DFT results

compound & symmetry & method & remark & max. atomic moment [μ_B] & μ$_{0M}$ [T] & absolute DOS spin polarization at E$_F$ [%] & energy of the lowest non-ferromagnetic order relative to the ferromagnetic state [meV per magnetic atom] \\
\hline
Sc$_6$Ge & P2$_1$ & r²SCAN & the magnetic order is undecided & 0.48 & 0.17 & 4 & 0.0 \\
HfNbFe$_3$Al & R3m & GGA-PBEsol & the magnetic order is undecided & 1.56 & 0.00 & 0.00 & -4 \\